Calculated properties

Compound & Symmetry & Theory & Calculated widest gap near the Fermi level [eV] & Calculated gap between filled and empty levels [eV] \\
\hline
FrSrF3 & Pm-3m, No. 221 & DD-r2SCANH & 11.08 & 11.08 \\